Computed values

According to the RPA on formation and cohesion (on r2SCAN's orbitals), BaSrLaSc2AlO8 in Pc has an energy of formation from the elements within the RPA of -3.54 eV per atom.
According to the RPA on formation and cohesion (on r2SCAN's orbitals), SiB12C2 in Cm has an energy of formation from the elements within the RPA of -0.07 eV per atom and a cohesive energy E_coh from ACFDT-RPA of 5.79 eV per atom.
According to the RPA on formation and cohesion (on r2SCAN's orbitals), AlB3C3 in Pnma has an energy of formation from the elements within the RPA of -0.11 eV per atom and a cohesive energy E_coh from ACFDT-RPA of 6.01 eV per atom.
According to the RPA on formation and cohesion (on r2SCAN's orbitals), chalcopyrite BeSiAs2 (remark: from grey As) has an energy of formation from the elements within the RPA of -0.32 eV per atom.
According to the RPA on formation and cohesion (on r2SCAN's orbitals), ScPtSi in Pnma has an energy of formation from the elements within the RPA of -1.18 eV per atom and a cohesive energy E_coh from ACFDT-RPA of 5.84 eV per atom.
According to the RPA on formation and cohesion (on r2SCAN's orbitals), Pd2SnS12 in P-1 (remark: from white Sn) has an energy of formation from the elements within the RPA of -0.16 eV per atom.
At the the RPA on formation and cohesion (on r2SCAN's orbitals) level, Y3ZrP4 in R-3m (remark: from hcp Zr) shows an energy of formation from the elements within the RPA of -1.75 eV per atom.
At the the RPA on formation and cohesion (on r2SCAN's orbitals) level, LaPdGe in Pnma shows an energy of formation from the elements within the RPA of -0.91 eV per atom.
According to the RPA on formation and cohesion (on r2SCAN's orbitals), Ba2SbI in R-3m has an energy of formation from the elements within the RPA of -1.64 eV per atom and a cohesive energy E_coh from ACFDT-RPA of 3.51 eV per atom.
According to the RPA on formation and cohesion (on r2SCAN's orbitals), calcium scandate (CaSc2O4) in Pnma has an energy of formation from the elements within the RPA of -3.71 eV per atom and a cohesive energy E_coh from ACFDT-RPA of 6.46 eV per atom.
According to the RPA on formation and cohesion (on r2SCAN's orbitals), Sb2TeS2O14 in C2/m has an energy of formation from the elements within the RPA of -1.21 eV per atom and a cohesive energy E_coh from ACFDT-RPA of 3.71 eV per atom.
According to the RPA on formation and cohesion (on r2SCAN's orbitals), Al2ZrO5 in Cmcm (remark: from hcp Zr) has an energy of formation from the elements within the RPA of -3.40 eV per atom.
At the the RPA on formation and cohesion (on r2SCAN's orbitals) level, ScPd2Ge in Fm-3m shows an energy of formation from the elements within the RPA of -0.81 eV per atom and a cohesive energy E_coh from ACFDT-RPA of 4.54 eV per atom.
According to the RPA on formation and cohesion (on r2SCAN's orbitals), aluminum orthoborate (AlBO3) in C2/c has an energy of formation from the elements within the RPA of -2.99 eV per atom and a cohesive energy E_coh from ACFDT-RPA of 6.22 eV per atom.
According to the RPA on formation and cohesion (on r2SCAN's orbitals), BeMoN2 in R3m has an energy of formation from the elements within the RPA of -0.80 eV per atom and a cohesive energy E_coh from ACFDT-RPA of 5.57 eV per atom.
At the the RPA on formation and cohesion (on r2SCAN's orbitals) level, La3Sn in Cmcm (remark: from white Sn) shows an energy of formation from the elements within the RPA of -0.49 eV per atom.